Simulation summary

WC predicts that orthorhombic Pd2CuSn [Pmmn] (remark: doubtful: it includes the strain energy of another functional's geometry) has an E_f of -0.4 eV per atom. Stillinger-Weber (force field) predicts that trigonal Zn3STe2 [P3m1] has an atomic volume of 25 Å³ per atom. rSCAN gives tetragonal IrCoAl2 [P4/mmm] a density of states within about 0.2 eV of the Fermi energy of 0.211 states/eV per atom, an average Fermi velocity of 6.390 10⁵ m/s, a near-EF spin polarization of 39.92 % and a max. atomic spin moment ms of 0.619 μB. TASK gives trigonal Pb4GeSi7 [P3m1] (at 4 GPa) (remark: doubtful: the cell's symmetry or starting geometry may have kept it from a lower structure) a density of states within about 0.4 eV of the Fermi energy of 0.360 states/eV per atom.